Calculated properties

crystal, symmetry, functional, result
MgCd5S6, "C222, #21", r2SCAN meta-GGA, theoretical bandgap 1.90 eV
Ga4Al2NSb5, "Pm, #6", DFT (PBEsol), DOS within ~0.4 eV of EF 0.191 states/eV per atom